| compound | space group | case | functional | remark | result | measured |
|---|---|---|---|---|---|---|
| GaCr4Se8 | F-43m, No. 216 | - | r²SCAN | - | net magnetic moment μ 0.8 μ_B/atom | - |
| NaCuHfSe3 | Pnma, No. 62 | - | HSE | - | MFP below which phonons contribute 50% of κ_lat at 300 K (HSE06, BTE) 16.7 nm; mean phonon thermal conductivity κph at 300 K for isotopically pure material (Boltzmann transport, HSE06) 1.27 W/m-K; relative weight of the four-phonon channel in the scattering of phonons that carry heat, from HSE06-based Boltzmann transport at 300 K 16.0 % | - |
| RuMo2Se4 | P-1, No. 2 | - | r²SCAN+rVV10 | - | r2SCAN-BTE phonon thermal conductivity at 300 K, maximised over all directions 11.15 W/m-K | - |
| Nb2CuSi2 (20-1) surface | C2/m, No. 12 | - | r²SCAN+rVV10 | - | E_vac − EF 4.5 eV | - |
| Sr3Al2Sn4 | C2/m, No. 12 | - | r²SCAN | - | formation enthalpy -0.6 eV per atom | - |
| Ba2Zn2Sb2O | P63/mmc | (11-21) surface | r²SCAN+rVV10 | - | surface energy 0.8 J/m2 | - |
| Tb2PtCu | P2_1/m, No. 11 | - | r²SCAN | - | bulk elastic modulus 90 GPa | - |
| ZnGeO3 ilmenite | - | - | r²SCAN+rVV10 | - | net magnetic moment μ 0.0 μ_B/atom | - |
| orthorhombic Bi2Se3 | - | - | derived from AMSET without the carriers' screening of phonons (r²SCAN's bands fitted to HSE06's, with spin-orbit coupling), and from the phonons' Boltzmann equation (r²SCAN+rVV10) | - | dimensionless figure of merit at 600 K, optimized over hole concentration, with the phonon thermal conductivity scaled from 300 K 0.57 | - |
| BaPd2Ga | Pmmn, No. 59 | - | phonons alone in r²SCAN, at 300 K | - | electron mean free path λ at 300 K (r2SCAN, with any SOC correction) 12.1 nm; intrinsic (phonon-limited) resistivity ρ at 300 K 17.04 uOhm cm | - |
| CaPd6Sb4 | P-6m2, No. 187 | - | r²SCAN | - | formation enthalpy -0.6 eV per atom | - |
| Sc4Mg3Al | P4/mmm | - | r²SCAN | - | average volume per atom 22 Å³ per atom | - |
| B2 AuCd | Pm-3m, No. 221 | - | r²SCAN | - | bulk elastic modulus 107 GPa | - |
| Sc2GaAs | Cmcm | - | GGA-PBEsol | - | phonon-limited electrical resistivity at 300 K in the lowest-resistivity direction 26.61 uOhm cm; ρ_max/ρ_min over crystal directions 3.72; electron-phonon resistivity at 77 K in the Ziman approximation 5.18 uOhm cm; phonon-limited TCR at 300 K 0.371 % per K; Drude scattering time τ at 300 K 14.1 fs; Drude plasma frequency ωp from PBEsol 3.02 eV | - |
| HfCoAl2 | Cmcm, No. 63 | - | r²SCAN | - | formation enthalpy -0.5 eV per atom | - |
| ZnInAsS | R3m | - | r²SCAN | - | crystallographic density Dx 4.91 g/cm3; ΔE vs. competing phases 113 meV/atom; E_coh per atom 3.00 eV per atom | - |
| Na2HfSi2O7 | P-1, No. 2 | - | Boltzmann equation in r²SCAN | - | wave-like tunneling fraction of the lattice thermal conductivity at 300 K calculated with r2SCAN 22.32 %; r2SCAN Boltzmann-transport lattice thermal conductivity anisotropy (highest/lowest direction) at 300 K 1.27; worst-direction phonon thermal conductivity kph at 300 K (Boltzmann transport, r2SCAN) 1.78 W/m-K; mean relative phonon linewidth at 300 K (r2SCAN) 3.8 %; r2SCAN BTE lattice thermal conductivity at 300 K, averaged over x, y and z 2.05 W/m-K | - |
| BaHfN2 | P4/nmm, No. 129 | - | AMSET without the carriers' screening of phonons (r²SCAN's bands fitted to HSE06's, with spin-orbit coupling) | - | relative contribution of polar optical phonons to electron scattering in the pure crystal at 600 K 94 %; ratio of the maximum n-type power factor along the best axis to the worst-axis power factor at the same carrier concentration (AMSET, 600 K) 15.0; (S²σ)_max along the best-performing axis (n-type, T = 600 K, AMSET) 7.9 μW/(cm K²); n-type electrical conductivity from AMSET at a carrier density of 10¹⁹ cm⁻³ and T = 600 K 31 S/cm; μn from AMSET at 600 K and 10¹⁹ electrons/cm³ 19 cm²/Vs | - |
| stannite Cu2CdSnS4 | - | temperature: 300 | Boltzmann equation in PET-MAD, on a structure that the potential relaxed and DFT didn't | - | coherence fraction κC/κL at 300 K (MLIP, BTE) 2.44 %; four-phonon scattering fraction for heat-carrying phonons at 300 K (BTE, MLIP) 22.7 %; phonon mean free path at 50% cumulative lattice thermal conductivity at 300 K (BTE, machine-learning potential) 126.0 nm; BTE-calculated a-axis lattice thermal conductivity κL at T = 300 K using a machine learning potential (MLP) 5.91 W/m-K; BTE-calculated LTC along the b axis at 300 K using a machine-learning force field (MLFF) 5.91 W/m-K; κL along c at 300 K (MLIP-BTE) 5.21 W/m-K | - |
| Ga2Te3 | Cc, No. 9 | - | HSEsol | - | formation enthalpy -0.4 eV per atom | Ga2Te3 (F-43m): formation enthalpy = -193 kJ/mol (298 K, calorimetry) |
| Li5Ti2V3O10 | P-1, No. 2 | - | r²SCAN+U | - | bulk elastic modulus 131 GPa | - |
| ScNbNi2Pb2 (10-14) surface | R3m, No. 160 | no spin | r²SCAN | may be polar | surface energy 1.7 J/m2 | - |
| GeBr2F2 | C2/c, No. 15 | - | HSE | - | calculated energy gap 4.8 eV | - |
| AgCuZnGeTe4 | I-4 | - | HSE | - | calculated energy gap 0.9 eV | - |
| Zn3SbI2Cl | Pm, No. 6 | - | r²SCAN+rVV10 | - | crystallographic density Dx 4.67 g/cm3; ΔE vs. competing phases 47 meV/atom; E_coh per atom 2.29 eV per atom | - |
| YCuTe2 | P2/m, No. 10 | - | r²SCAN, harmonic | - | min ω_opt(Γ) (r2SCAN, < 0 if imaginary) 55 1/cm; ω_max(Γ) (r2SCAN, no LO-TO splitting) 182 1/cm; r2SCAN frequency of the softest cell-doubling mode (imaginary shown as negative) 12 1/cm; largest imaginary phonon frequency (r2SCAN, given as negative, 0 if none) 0 1/cm; ω_max (r2SCAN) 202 1/cm; r2SCAN phonon frequency averaged over all modes 112 1/cm | - |
| SiSe | Cmcm, No. 63 | - | B3LYP | - | formation enthalpy -0.3 eV per atom | - |
| Ca6MnO8 | Fm-3m, No. 225 | - | HSE | - | highest zone-centre vibrational wavenumber from HSE06, excluding the LO shift 542 1/cm; HSE06 integrated intensity of the strongest infrared band 2573 km/mol per formula unit; volume-normalized sum of all IR mode intensities calculated with HSE06 49.59 km/mol per Å³; HSE06 IR intensity ratio I_max/ΣI 25 % | - |
| Ba6BiP3 | Pmn2_1, No. 31 | - | r²SCAN+rVV10 | - | average volume per atom 41 Å³ per atom | - |
| Ni34Ti3O40 | I4/mmm | - | Boltzmann equation in r²SCAN+U | - | average frequency-normalised phonon broadening at 300 K from r2SCAN+U Boltzmann transport calculations 1.86 % | - |
| CsPbI3 | Pnma, No. 62 | - | HSE06, with r²SCAN's spin-orbit correction | - | calculated photodiode band gap 2.48 eV | - |
| ScRuB2 | Pnma, No. 62 | - | r²SCAN | - | net magnetic moment μ 0.0 μ_B/atom | - |